At the r²SCANh level, Cu3Al2Te4I (I-4m2, no. 119) shows a computed E_gap of 1.7 eV. At the r²SCAN+rVV10 level, K2LaIO6 (Fm-3m, no. 225) shows a G of 60 GPa and a Young's modulus of 154 GPa. According to r2SCAN, AuCu3-type ThSn3 (Pm-3m) has a ΔE_f of -0.4 eV per atom. At the HSEsol level, Cs2TiTeSe2 (Cmcm, no. 63) shows a ΔE_f of -1.4 eV per atom. At the r2SCAN level, VNiB (Cmcm, no. 63) shows an atomic volume of 9 Å3/atom. At the r2SCAN level, PdSeS (P2_1/c, no. 14) shows an atomic volume of 22 Å3/atom. At the r²SCAN+rVV10 level, Cs2MnFe(CN)6 (Fm-3m, no. 225) shows a G of 14 GPa and a Young's modulus of 39 GPa. According to r²SCAN+rVV10, Ge2As2Te5 (P-3m1) has a modulus of volume elasticity of 40 GPa, a G of 29 GPa and a Young's modulus of 70 GPa. According to HISS, kermesite (Sb2OS2) has a HISS-predicted energy gap of 2.26 eV and a computed E_g^dir − E_g (HISS) of 0.00 eV. At the r2SCAN level, Y2Co3Si8 (I4mm, no. 107) shows an atomic volume of 15 Å3/atom. At the r2SCAN level, Nb5Rh3N (P63/mcm) shows a magnetic moment of 0.0 μB per atom. At the HSE06 level, SrTiF6 (R-3m, no. 166) shows a ΔE_f of -3.8 eV per atom. At the r²SCAN+U level, CsV2F7 (C2) shows an atomic volume of 16 Å3/atom. At the HSE06 level, K3NiS3 (C2/m, no. 12) shows an E_g^HSE06 of 1.73 eV. According to r²SCAN linear response, mean field, SrMnIrO6 (P-31c, no. 163) (transition: Néel) has a mean-field T_N from linear-response exchange constants of 516 K. At the r²SCAN+U level, alpha-SrCr2O4 shows a magnetic moment of 0.0 μB per atom. At the r²SCAN+rVV10 level, FeRu4Si3 (Im-3m) shows a ρ_calc of 9.13 g/cm3, a cohesive energy E_c of 6.35 eV per atom and a DOS at the Fermi level of 0.155 per eV per atom. According to r²SCAN+U, LiV2O5 (P4/nmm, no. 129) has a magnetic moment of 0.0 μB per atom. At the r2SCAN level, Ba2YbWO6 (Fm-3m, no. 225) shows a G of 80 GPa and a Young's modulus of 202 GPa. At the r2SCAN level, Ba2PdTeO6 (Fm-3m, no. 225) shows a largest atom-resolved magnetic moment of 1.15 μ_B, a saturation magnetization of 0.00 T and a ferromagnetic stabilization energy relative to the lowest competing magnetic order of -174 meV per magnetic atom. According to PBE, FeF4 (P-1, no. 2) has a magnetic moment of 0.3 μB per atom. At the r2SCAN level, LaAgNb2O7 (I-4m2, no. 119) shows a magnetic moment of 0.0 μB per atom. At the r2SCAN level, Ru2VGa (I4/mmm, no. 139) shows a ρ_calc of 10.06 g/cm3, a formation energy ΔE_cp relative to the most competing phases of 38 meV per atom, a cohesive energy E_c of 5.53 eV per atom and a DOS at the Fermi level of 0.054 per eV per atom. At the r2SCAN level, K3AuH5 (I4/mcm) shows a magnetic moment of 0.0 μB per atom.